Calculated properties

cubic Hf₂MoPt (Fm3̄m, No. 225)
functional: r2SCAN meta-GGA
bulk modulus B_0: 193 GPa

hexagonal MoAlB₄ (P6/mmm, No. 191)
functional: HSE06 hybrid DFT
bulk modulus B_0: 248 GPa

orthorhombic ordered InP₀.₄Sb₀.₆ (Imm2, No. 44)
functional: GGA-PBEsol
bulk modulus B_0: 50 GPa

tetragonal LiAgGa₂Se₄ (I4̄, No. 82)
functional: GGA-PBEsol
bulk modulus B_0: 48 GPa

tetragonal HfVPd₂Si₄ (P4/mmm, No. 123)
functional: N12
bulk modulus B_0: 190 GPa

tetragonal Zr₃Ni (P4/mmm, No. 123)
functional: GGA-PBEsol
bulk modulus B_0: 120 GPa

tetragonal Nb₂MoZn (P4/mmm, No. 123)
functional: MACE-MPA-0 (machine-learned potential)
bulk modulus B_0: 171 GPa

tetragonal ScAlGa (I4/mmm, No. 139)
functional: GGA-PBEsol
bulk modulus B_0: 88 GPa